Simulation summary

[r²SCAN] Si2GeN4 in P1, +0.5% [010] uniaxial strain: minimum optical phonon frequency ω_min at the Γ point (imaginary modes negative) = 152.7 cm-1, average electronic part of the relative permittivity = 4.261, directionally averaged long-wavelength refractive index = 2.064
[MACE-MPA-0 (machine-learned potential)] Zn2CdMgS4 in P3m1, -3% [0001] uniaxial strain: atomic volume = 22 Å3/atom